Computed values

ωB97M-V/SMD//B3LYP-D4 with no outer waters predicts that [LaF₄(OH)]²⁻(aq) (trigonal bipyramid, spin singlet) has a HOMO energy of -9.801 eV, a LUMO energy (may be a diffuse state) of 0.695 eV, a continuum solvation energy of -852.7 kJ/mol and a dipole moment (about the center of mass) of 1.79 D.
ωB97M-V/SMD//B3LYP-D4 with no outer waters gives aqueous [Ce(HO2)(OH)(H2O)5]⁺ (distorted dodecahedral, doublet, ligand bound by 1 O and 1 OH, protonated at coordinated O; ligand, in any protonation state: peroxide) a HOMO energy of -8.160 eV, a LUMO energy (may be a diffuse state) of 0.351 eV, a continuum solvation energy of -408.7 kJ/mol and a dipole moment (about the center of mass) of 5.08 D.
ωB97M-V/SMD//B3LYP-D4 with no outer waters gives aqueous [Ru(NH3)2(H2O)4]²⁺ (octahedral, singlet) a HOMO energy of -8.056 eV, a LUMO energy (may be a diffuse state) of 0.394 eV, a continuum solvation energy of -865.2 kJ/mol and a dipole moment (about the center of mass) of 2.85 D.
ωB97M-V/SMD//B3LYP-D4 with no outer waters predicts that [Ga(H₂PO₄)₂(H₂O)₄]⁺(aq) (octahedral, singlet, ligand bound by 2 phosphoryl O, protonated at phosphoryl O ×4; ligand, in any protonation state: phosphate) has a HOMO energy of -11.107 eV, a LUMO energy (may be a diffuse state) of 0.317 eV, a continuum solvation energy of -448.8 kJ/mol and a dipole moment (about the center of mass) of 22.71 D.
ωB97M-V/SMD//B3LYP-D4 with no outer waters predicts that [Hf(HO₂)₂(OH)₂(H₂O)₂] in aqueous solution (distorted pentagonal bipyramidal, singlet, ligand bound by 2 O and 1 OH, protonated at O and coordinated O; ligand, in any protonation state: peroxide) has a HOMO energy of -9.862 eV, a LUMO energy (may be a diffuse state) of 0.639 eV, a continuum solvation energy of -231.8 kJ/mol and a dipole moment of 16.45 D.
ωB97M-V/SMD//B3LYP-D4 with no outer waters predicts that [MoO₂(O₂)₂]²⁻(aq) (roughly pentagonal pyramidal, singlet, ligand bound by 4 O; ligand, in any protonation state: peroxide) has a HOMO energy of -8.755 eV, a LUMO energy (may be a diffuse state) of 0.998 eV, a continuum solvation energy of -884.3 kJ/mol and a dipole moment (about the center of mass) of 0.65 D.
ωB97M-V/SMD//B3LYP-D4 with no outer waters predicts that [Cu(C₃H₆NO₂)(H₂O)] in aqueous solution (distorted T-shaped, singlet, ligand bound by 1 amine N and 1 carboxyl O; ligand, in any protonation state: L-alaninate) has a HOMO energy of -8.437 eV, a LUMO energy (may be a diffuse state) of 0.641 eV, a continuum solvation energy of -153.9 kJ/mol and a dipole moment of 15.09 D.
ωB97M-V/SMD//B3LYP-D4 with no outer waters gives aqueous [Zr(NH2O)(OH)(H2O)5]²⁺ (distorted dodecahedral, singlet, ligand bound by 1 O on N and 1 amine N; ligand, in any protonation state: hydroxylamine) a HOMO energy of -10.428 eV, a LUMO energy (may be a diffuse state) of 0.378 eV, a continuum solvation energy of -952.0 kJ/mol and a dipole moment (about the center of mass) of 11.70 D.
ωB97M-V/SMD//B3LYP-D4 with no outer waters predicts that aqueous [TeO2F3(OH)]²⁻ (octahedral, singlet) has a HOMO energy of -10.196 eV, a LUMO energy (may be a diffuse state) of 0.081 eV, a continuum solvation energy of -891.6 kJ/mol and a dipole moment (about the center of mass) of 3.40 D.
ωB97M-V/SMD//B3LYP-D4 with no outer waters gives [TeO₂F₄]²⁻(aq) (S = 0 state in an octahedral environment) a HOMO energy of -10.380 eV, a LUMO energy (may be a diffuse state) of -0.088 eV, a continuum solvation energy of -861.1 kJ/mol and a dipole moment (about the center of mass) of 0.00 D.
ωB97M-V/SMD//B3LYP-D4 with no outer waters predicts that the aqueous species Al(C₃H₂O₄)₂(H₂O)₂⁻ (octahedral, singlet, ligand bound by 4 carboxyl O; ligand, in any protonation state: malonate) has a HOMO energy of -9.950 eV, a LUMO energy (may be a diffuse state) of 0.644 eV, a continuum solvation energy of -376.5 kJ/mol and a dipole moment (about the center of mass) of 14.89 D.
ωB97M-V/SMD//B3LYP-D4 with no outer waters gives aqueous [Cu(S2O3)(H2O)3]⁻ (roughly seesaw, singlet, ligand bound by 1 S; ligand, in any protonation state: thiosulfate) a HOMO energy of -8.132 eV, a LUMO energy (may be a diffuse state) of 0.565 eV, a continuum solvation energy of -351.7 kJ/mol and a dipole moment (about the center of mass) of 18.21 D.
ωB97M-V/SMD//B3LYP-D4 with no outer waters gives aqueous [Au(C2H8NO)(OH)(H2O)2]³⁺ (square planar, singlet, ligand bound by 1 amine N, protonated at alcohol O ×2; ligand, in any protonation state: ethanolamine) (remark: a structure keeps a stray imaginary mode) a HOMO energy of -12.260 eV, a LUMO energy (may be a diffuse state) of -2.308 eV, a continuum solvation energy of -1903.7 kJ/mol and a dipole moment (about the center of mass) of 4.56 D.
ωB97M-V/SMD//B3LYP-D4 with no outer waters gives aqueous [TaF(OH)4(H2O)] (octahedral, singlet) a HOMO energy of -11.158 eV, a LUMO energy (may be a diffuse state) of 0.691 eV, a continuum solvation energy of -158.7 kJ/mol and a dipole moment of 10.63 D.
ωB97M-V/SMD//B3LYP-D4 with no outer waters predicts that aqueous [GeCl4] (tetrahedral, singlet) has a HOMO energy of -11.897 eV, a LUMO energy (may be a diffuse state) of -0.634 eV, a continuum solvation energy of 2.1 kJ/mol and a dipole moment of 0.00 D.
ωB97M-V/SMD//B3LYP-D4 with no outer waters gives [Ce(C₂H₃O₂)₂(H₂O)₆]⁺(aq) (capped square antiprismatic, doublet, ligand bound by 3 carboxyl O; ligand, in any protonation state: acetate) a HOMO energy of -8.780 eV, a LUMO energy (may be a diffuse state) of 0.360 eV, a continuum solvation energy of -355.2 kJ/mol and a dipole moment (about the center of mass) of 10.64 D.